{"formula": "SrMnPtO6", "sg": "#149", "xc": "r2SCAN", "mean vibrational wavenumber of the Sr sublattice [1/cm]": 118, "mean vibrational wavenumber of the Mn sublattice [1/cm]": 311, "mean vibrational wavenumber of the Pt sublattice [1/cm]": 194, "mean vibrational wavenumber of the O sublattice [1/cm]": 440}
{"formula": "AlBS3", "sg": "#36", "xc": "r2SCAN+rVV10", "rms vibrational amplitude of aluminum along a single axis at T = 298 K [Å]": 0.085, "rms vibrational amplitude of boron along a single axis at T = 298 K [Å]": 0.086, "rms vibrational amplitude of sulfur along a single axis at T = 298 K [Å]": 0.082}